Calculated properties

r²SCAN+SOC predicts that a neutral Cu-on-Pt antisite in Cu$_5$Pt [No. 8] (36-atom cell, Cu-rich) (remark: doubtful: it includes the strain energy of another functional's geometry) has a formation energy of 0.0 eV. SevenNet-l3i5 (machine-learned potential) gives a neutral Se interstitial in PtPd3Se8 [C2/m] (36-atom cell, from the pure elements) (remark: doubtful: it includes the strain energy of another functional's geometry) a formation energy of 1.4 eV.